Computed values

formula; symmetry; system; functional; remark; average defect scattering rate of 1.5 THz phonons from the force-constant difference alone [ns⁻¹]; average defect scattering rate of 2 THz phonons from the force-constant difference alone [ns⁻¹]; average defect scattering rate of 3 THz phonons from the force-constant difference alone [ns⁻¹]; average defect scattering rate of 4 THz phonons from the force-constant difference alone [ns⁻¹]; average defect scattering rate of 6 THz phonons from the force-constant difference alone [ns⁻¹]; average defect scattering rate of 8 THz phonons from the force-constant difference alone [ns⁻¹]
cubic boron monoarsenide; F-43m; P replacing B, [defect] = 1×10²⁰ cm⁻³, q = +2, ignoring scattering from mobile carriers; PBEsol (partly with r2SCAN force constants) + T-matrix and Boltzmann transport; "the same calculation in r2SCAN missed its lab check on dopants that give free carriers; from a small supercell, whose images affect the defect strongly"; 0.056; 0.22; 2.0; 26; 28; 15